Calculated properties

Formula & Symmetry & Functional & Calculated minimum direct energy gap [eV] \\
\hline
TiPt$_2$S$_5$Se & No. 156 & HSE06+SOC & 0.756 \\
In2Ga2AsSbP2 & Pm & r2SCAN+SOC & 0.282 \\